Simulation summary

With rev-vdW-DF2, we obtain for Ta(N(CH3)2)3/TaSi2(10-12) (Si-terminated) a d_min(Ta–Si), adsorbate Ta to surface Si of 2.54 Å, a d_min(Ta_ads-Ta_surf) of 3.22 Å, a d_min(N–Si), adsorbate N to surface Si of 1.83 Å, a longest intra-adsorbate Ta-N bond length of 2.54 Å and a longest intra-adsorbate C-N bond length of 1.48 Å.
With rev-vdW-DF2, we obtain for the TaCl5/C54-TiSi2(001) adsorption system with a bare substrate (adsorbed as the whole molecule, 0.64 per square nanometre) (remark: the thin slab distorts; the surface is metastable, as it has a lower form; at best metastable, as a reacted form is lower in r2SCAN+rVV10) a d_min(Ta_ads-Si_surf) of 2.56 Å.